First-principles data

Calculations on an ordered monolayer of the thiol C6H5F9S (R-SH → RS* + H*, R = 1H,1H,2H,2H-perfluorohexyl, H* on a surface anion) on bare wurtzite ZnO(10-10) with rev-vdW-DF2 (remark: this kind of calculation missed its lab check) yield a packing density with the lowest energy per molecule among 1.99, 2.39 and 2.98 of 1.99 molecules/nm². With BEEF-vdW on rev-vdW-DF2 geometries, we obtain for an ordered monolayer of the phosphonic acid C6H7O3P (R-PO(OH)2 → RPO3H* + H*, R = phenyl, H* on a surface anion) on bare rutile SnO2(110) (remark: this kind of calculation missed its lab check; sensitive to the slab's thickness; at one density or more, not every molecule is bonded to the surface; at one density or more, protons moved, so the layer isn't quite the equation's product; at one density or more, a proton has passed between the heads, so the equation gives their average form) a packing density with the lowest energy per molecule among 2.33, 3.11 and 4.66 of 2.33 molecules/nm².